Calculated properties

According to r²SCAN, a neutral zinc-on-silver antisite (site 3 of 5) in tetragonal Ag12 Ga1 Zn3 (P4/mmm, no. 123) (32-atom supercell) has an average outward movement of the atoms coordinating the defect site of -0.035 Å and a greatest distance moved by any host atom of 0.056 Å.

At the r²SCAN level, a neutral gallium vacancy (site 3 of 4) in monoclinic Al2 Ga4 N5 P1 (Cm, no. 8) (36-atom supercell) shows an average outward movement of the atoms coordinating the defect site of 0.040 Å and a greatest distance moved by any host atom of 0.630 Å.

According to r²SCAN, a neutral scandium vacancy in tetragonal Ga9 Hf2 Sc1 (P4/mmm, no. 123) (48-atom supercell) has an average outward movement of the atoms coordinating the defect site of -0.119 Å and a greatest distance moved by any host atom of 0.124 Å.

According to r²SCAN, a neutral lanthanum vacancy (next to 2 As and 4 Se) in orthorhombic As1 La2 Se1 (Pmmn, no. 59) (32-atom supercell) has an average outward movement of the atoms coordinating the defect site of 0.051 Å and a greatest distance moved by any host atom of 0.066 Å.